Calculated properties

Compound  Symmetry  System  Functional  Remark  Result  experiment
δ-molybdenum mononitride  P6_3mc  neutral interstitial H atom, 32 atoms per supercell  LDA  -  N(E) within ~0.4 eV of E_F 0.394 states/eV per atom  -
(11-20)-oriented silver hydrogen difluoride surface  R-3m  3.7 Å thin film  PBEsol  -  distance between the top and bottom atomic planes of the slab 1.935 angstrom; smallest interatomic separation 1.145 angstrom  -
(110)-oriented stannic selenide surface  I-42d  10.2 Å thin film  r²SCAN+rVV10  -  computed min. direct gap 1.416 eV  bulk SnSe2 (CdI2 type, P-3m1): smallest direct gap = 1.62 eV (single crystal, 300 K, forbidden direct transitions, optical absorption edge)
NbMo  R-3m  -  PBEsol  -  V/N 16.3 Å^3/atom  -
GaVC2  P63mc  (11-20) surface, 8.2 Å film  LDA  -  CBM depth below vacuum 4.39 eV  -
NbMoSe4  P-6m2  -  PBE+D3(BJ)  -  a-axis length 3.361 angstrom; lattice parameter c 12.27 angstrom  -
(11-20)-oriented ordered SnS0.5Se0.5 surface  R-3m  8.3 Å thin film  r2SCAN  -  computed min. direct gap 1.012 eV  -
AgAlSSe  Cc  -  PET-MAD-S 1.6 (machine-learned potential)  -  V/N 22.8 Å^3/atom  -
trisilver arsenate  P-43n  -  LDA  -  N(E) within ~0.4 eV of E_F 0.300 states/eV per atom  -
ordered Na0.75Li0.25H  Pm-3m  -  PBEsol  -  heat of formation -0.23 eV per atom  -
CdSb  Pbca  (100) surface, 12.8 Å film  r2SCAN  -  surface energy γ 0.36 J/m^2  -
hexagonal BaVSe3  P63/mmc  -  PBE  -  N(E) within ~0.4 eV of E_F 0.674 states/eV per atom; electron spin polarization in an energy window around E_F 61.96 %; largest single-site spin moment (m_max) 1.067 μ_B  -
Pt2GeSi  Pmn21  (100) surface, 7.3 Å film  LDA  doubtful: it includes the strain energy of another functional's geometry  surface energy γ 1.63 J/m^2  -
MoSn2  P6_222  -  PET-MAD-S 1.6+D3(BJ) (machine-learned potential)  -  heat of formation 0.16 eV per atom  -
HfSn3S8  P-3m1  nanosheet, 2 monolayers  r²SCAN+D3(BJ)  -  energy of cleavage 0.31 J/m^2  -
(100)-oriented ordered ZnSe0.5S0.5 surface  Pmn2_1  7.8 Å thin film  HSE06  -  CBM depth below vacuum 3.07 eV  -
Si3GeSn2  Cm  -  PET-OMAD-S (machine-learned potential)  -  isotropic shear modulus μ (Hill approximation) 28.04 GPa; VRH Young's modulus 73.35 GPa; Poisson's ratio (Voigt–Reuss–Hill average) 0.308; calculated Vickers hardness (empirical relation) 4.235 GPa; longitudinal wave speed c_L in a polycrystal 4.768 km s⁻¹; transverse wave speed c_T in a polycrystalline solid 2.513 km s⁻¹  -
Si3H  -  nanosheet  HSE06  -  ionization potential (IP) 5.04 eV  -
(001)-oriented Mo2Fe surface  Fmmm  12.9 Å thin film  PBE  -  WF 4.91 eV  -
NaSb  P21/c  neutral O interstitial, 32-atom cell, Sb-rich  r²SCAN+D4  doubtful: it includes the strain energy of another functional's geometry  E_f -2.26 eV  -
Li2H4O2BrCl  P2_1/m  -  PBE+D3  -  electron effective mass m* 0.42 m_0  -
fcc nickel  -  -  vdW-DF-cx  -  magnetic moment per atom 0.61 μB/atom  saturation moment per atom = 0.6 μB (fcc)
(11-20)-oriented ordered PbS0.2Se0.4Te0.4 surface  R3m  4.4 Å thin film  PW91  -  ionization potential (IP) 4.70 eV  -
(111)-oriented fcc elemental rhodium surface  -  8.8 Å thin film  rev-vdW-DF2  -  surface energy γ 2.48 J/m^2  -
zinc-blende CdTe  F-43m  (110) surface, 11.4 Å film  PBE+D3(BJ)  -  ionization potential (IP) 5.18 eV  ionisation energy = 5.79 eV (single crystal, (110) face, 1x1 surface)
SnGe2Si21  Cm  -  PBEsol  -  computed band gap 0.23 eV  -
SnCdSe2  P4/mmm  Al substituting for Cd, 1 in 8  r2SCAN  -  N(E) within ~0.4 eV of E_F 0.161 states/eV per atom  -
Si3C5  -  nanosheet  PBEsol  -  ionization potential (IP) 4.95 eV  -
MnTe  P63/mmc  (11-20) surface, 8.1 Å film  PBEsol  doubtful: it includes the strain energy of another functional's geometry  surface energy γ 0.62 J/m^2  -
In  I4/mmm  (101) surface, 12.9 Å film  PBEsol+D3(BJ)+SOC  -  N(E) within ~0.2 eV of E_F 0.492 states/eV per atom  -
wurtzite AlAs  P63mc  (11-20) surface, 10.0 Å film  PBEsol  -  mean nearest-neighbour (NN) spacing 2.436 angstrom; distance between the top and bottom atomic planes of the slab 8.423 angstrom; smallest interatomic separation 2.403 angstrom  -
TaWMo  Fmm2  (010) surface, 9.2 Å film  PBE  -  surface energy γ 2.78 J/m^2  -